DFT results

## NaLi2N9 in C2/m
DFT-HSE06 results
remark: doubtful: it includes the strain energy of another functional's geometry
energy of mixing from LiN3 and NaN3 in the C2/m structure: 8.105 meV/atom